First-principles data

Calculations on the (121) orthorhombic InSmO3 surface with band alignment in G0W0 (on r²SCAN's bands) (remark: about 0.6 eV more on a face of like energy; 4f levels left out) yield a barrier for electrons from rutile TiO2 by G0W0 at the most stable face of 1.70 eV.
Calculations on the (010) orthorhombic perovskite calcium zirconate surface with band alignment in G0W0 (on r²SCAN's bands) (remark: from the mean of two faces 1.3 eV apart; about 1.2 eV less on a face of like energy) yield a barrier for electrons from rutile TiO2 by G0W0 at the most stable face of 4.25 eV.